Computed values

Calculations on the (100) facet of HfTiCu₃ in #129 (film 4.8 angstroms in thickness) with HSE yield a WF of 3.9 eV.
Calculations on an isolated sheet of SiBiTe₃ with HISS yield a conduction band minimum below the vacuum level of 3.7 eV.
Calculations on the (010) facet of CsRb₄F₅ in #12 (film 4.0 angstroms in thickness) with LDA yield an ionisation energy of 5.5 eV.
With rev-vdW-DF2, we obtain for β-Nb2C in P-31m (remark: doubtful: it includes the strain energy of another functional's geometry) a heat of formation of -0.6 eV/atom. Experiment gives Nb2C (β, hexagonal) a formation enthalpy of -195.1 kJ/mol, or -0.674 eV/atom (298 K).
Calculations on Sc₅GeS₅ in #12 with PET-OMat-S (machine-learned potential) yield a B0 of 78 GPa.
With GGA-PBEsol, we obtain for the (100) facet of Ga₃NP₂ in #119 (film 3.6 angstroms in thickness) a calculated electronic band gap of 1.0 eV.
With SOGGA, we obtain for a neutral Co antisite on the Rh site (CoRh) in Mn₄RhCo₃ in #139 (32-atom simulation cell) a N(E) within ~0.4 eV of EF of 0.866 states/eV per atom, an electron spin polarization in an energy window around EF of 71.27 %, a net spin magnetization integrated over the cell of 64.79 Bohr magnetons and a largest local magnetic moment (spin contribution) of 2.968 Bohr magnetons.
With rev-vdW-DF2, we obtain for an isolated sheet of ScSb₃Se₄Te₂ in #8 (2 layers thick) (remark: doubtful) an ionisation energy of 5.9 eV.
Calculations on a sheet of LaHBr2 in P63/mmc (1 layer) with EV93 yield an ionisation energy of 6.9 eV.
Calculations on the (101̄0) facet of Rh₂Pt₇ in #162 (film 8.2 angstroms in thickness) with HSE yield a WF of 5.2 eV.
With r²SCAN+D3(BJ)-ATM, we obtain for the (100) facet of YZn₂Ga₂ in #139 (film 6.1 angstroms in thickness) (remark: doubtful: the cells may differ in a second way, such as a distortion that only some of them made, so their differences needn't come from the stated change) a surface energy σ of 1.3 J/m^2.
With HISS, we obtain for the (100) facet of Ga₅As₃Sb₂ in #119 (film 4.1 angstroms in thickness) a calculated Eg^dir of 1.802 eV. In experiments on GaAs0.6Sb0.4 (alloy, F-43m), the band gap is 0.95 eV (298 K, E0 transition; flash-evaporated films and bulk samples, optical measurement).
Calculations on the (001) surface of Au8AgIn2 in Immm (11.8 Å film) with r²SCAN yield a N(E) within ~0.2 eV of EF of 0.320 states/eV per atom.
With GGA-PBEsol, we obtain for the (10-10) surface of V2ZnN in P63/mmc (7.4 Å film) a WF of 4.2 eV.
With GGA-PBEsol, we obtain for the (100) facet of SrS₃ in #41 (film 10.1 angstroms in thickness) an ionisation energy of 4.5 eV.
Calculations on the (101̄1) facet of Pt₄Ag in #166 (film 9.5 angstroms in thickness) with EAM (force field) yield a surface energy σ of 2.2 J/m^2.